[PET-MAD-S 1.6 (machine-learned potential)] HfZrNb2O8 (space group Amm2), -2% equibiaxial strain in (001): energy relative to the unstrained cell = 15.84 meV/atom, mean in-plane stress, positive in tension = -12.03 GPa
[EAM (force field)] TaW2 (space group Fmmm), +1.5% strain along the [010] axis, no transverse cell relaxation: energy relative to the unstrained cell = 4.962 meV/atom, uniaxial stress, positive in tension = 6.357 GPa
[DFT (PBE)] NaCl-type SnSe, +1.6% biaxial strain in (001), no Poisson relaxation: energy relative to the unstrained cell = 5.836 meV/atom, mean in-plane stress, positive in tension = 1.917 GPa
[PET-OMat-S (machine-learned potential)] γ-Ni, [110] axis strained uniaxially by -0.75%: energy relative to the unstrained cell = 0.503 meV/atom, uniaxial stress, positive in tension = -2.028 GPa
[PET-OMat-S (machine-learned potential)] LiNbS3 (space group R-3), +1.5% strain along the [1-100] axis, no transverse cell relaxation: energy relative to the unstrained cell = 1.110 meV/atom, uniaxial stress, positive in tension = 1.154 GPa
[DFT (PBE)] GeSi2O6 (space group C2), [001] axis strained uniaxially by +2%: energy relative to the unstrained cell = 1.452 meV/atom, uniaxial stress, positive in tension = 1.711 GPa
[SevenNet-0 (machine-learned potential)] Mg3Al2N4 (space group C2/c), +1% equibiaxial strain in (100): energy relative to the unstrained cell = 1.561 meV/atom, mean in-plane stress, positive in tension = 2.213 GPa
[PET-OMat-S (machine-learned potential)] CuAgBr2 (space group R3m), -3% uniaxial strain along [0001], other dimensions held: energy relative to the unstrained cell = 4.559 meV/atom, uniaxial stress, positive in tension = -1.838 GPa
[DFT (PBE)] CaPbHfTiO6 (space group I-4), -1% equibiaxial strain in (110): energy relative to the unstrained cell = 3.047 meV/atom, mean in-plane stress, positive in tension = -3.660 GPa
[PET-OMAD-S (machine-learned potential)] ordered Cd0.75Zn0.25Te (space group Cm), +1.5% equibiaxial strain in (001): energy relative to the unstrained cell = 2.525 meV/atom, mean in-plane stress, positive in tension = 0.816 GPa
[DFT (PBE)] Bi3V3N8 (space group Pm), -1.6% uniaxial strain along [100]: energy relative to the unstrained cell = 0.878 meV/atom, uniaxial stress, positive in tension = -1.052 GPa
[r2SCAN+rVV10] ordered Hf0.5Zr0.5Se2 (space group C2/m), +1.5% equibiaxial strain in (100): energy relative to the unstrained cell = 4.929 meV/atom, mean in-plane stress, positive in tension = 2.024 GPa